In2AsP (P4/mmm) (under +2.25% shear between [001] and [110]) was studied in MACE-MPA-0 (machine-learned potential), where its E_strained − E_unstrained equals 0.858 meV/atom and its stress in shear equals 0.548 GPa.

Within GFN1-xTB (tight binding), SiSn (P6_3mc) (+2% isotropic strain within the (0001) plane) is found to have an E_strained − E_unstrained of 7.929 meV/atom and a mean in-plane stress σ∥ (positive = tensile) of 2.264 GPa.

Sr2Cu3O5 (Immm) (-2.25% isotropic strain within the (001) plane) was studied in r2SCAN (remark: doubtful), where its E_strained − E_unstrained equals 9.670 meV/atom.

Within LDA, SiGe3 (P3m1) (-1.5% isotropic strain within the (0001) plane) is found to have an E_strained − E_unstrained of 6.200 meV/atom and a mean in-plane stress σ∥ (positive = tensile) of -3.212 GPa.

Tl2PdF3Br (Amm2) (under +4.5% shear between [001] and [100]) was studied in PET-OMAD-S (machine-learned potential), where its E_strained − E_unstrained equals 0.941 meV/atom and its stress in shear equals 0.310 GPa.

Within PET-MAD-S 1.6 (machine-learned potential), LaPS (Pnma) (+3% uniaxial strain along [100]) is found to have an E_strained − E_unstrained of 6.565 meV/atom and a stress along the uniaxial loading direction (positive for tension) of 2.869 GPa.

Within r2SCAN, Hg2Be2SeTe3 (P3m1) (+1.6% biaxial strain in the (10-10) plane) is found to have an E_strained − E_unstrained of 3.918 meV/atom and a mean in-plane stress σ∥ (positive = tensile) of 1.445 GPa.

Within r2SCAN, LiLa2NbO6 (P2_1/c) (+2.4% isotropic strain within the (001) plane) is found to have an E_strained − E_unstrained of 6.574 meV/atom and a mean in-plane stress σ∥ (positive = tensile) of 3.485 GPa.

Zn2In2As2SeS (Pm) (under +1.12% shear between [100] and [010]) was studied in PET-OMat-S (machine-learned potential), where its E_strained − E_unstrained equals 0.178 meV/atom and its stress in shear equals 0.183 GPa.

Within SevenNet-l3i5+D3(BJ) (machine-learned potential), C6Cl4S4 (P2_1/c) (uniaxial strain ε = +1.2% along [001]) (remark: doubtful: it relaxed to a cell whose proportions differ from the given one's by over 8%) is found to have an E_strained − E_unstrained of 0.038 meV/atom and a stress along the uniaxial loading direction (positive for tension) of 0.058 GPa.

Within r2SCAN, Cd5S3Te2 (Imm2) (+1.5% biaxial strain in the (010) plane, other dimensions held) is found to have an E_strained − E_unstrained of 3.796 meV/atom and a mean in-plane stress σ∥ (positive = tensile) of 1.603 GPa.

Within MACE-MPA-0 (machine-learned potential), RuCoNi2Si8 (R-3m) (uniaxial strain ε = -2% along [1-100]) is found to have an E_strained − E_unstrained of 1.646 meV/atom and a stress along the uniaxial loading direction (positive for tension) of -1.919 GPa.

Within MACE-MPA-0 (machine-learned potential), MgCd2Zn4Te7 (R3m) (+1.5% biaxial (0001) strain at constant perpendicular cell length) is found to have an E_strained − E_unstrained of 4.075 meV/atom and a mean in-plane stress σ∥ (positive = tensile) of 1.291 GPa.

Within MEAM (force field), Fe5Al3 (Cmmm) (+1.5% uniaxial strain along [001]) is found to have an E_strained − E_unstrained of 1.489 meV/atom and a stress along the uniaxial loading direction (positive for tension) of 2.596 GPa.

Within MACE-MPA-0 (machine-learned potential), TiMnFePt (F-43m) (+1.5% isotropic strain within the (001) plane) is found to have an E_strained − E_unstrained of 2.039 meV/atom and a mean in-plane stress σ∥ (positive = tensile) of 1.643 GPa.

Within EAM (force field), gamma-CuTi-type TiAg (uniaxial strain ε = -1.6% along [110]) is found to have an E_strained − E_unstrained of 0.614 meV/atom and a stress along the uniaxial loading direction (positive for tension) of -0.578 GPa.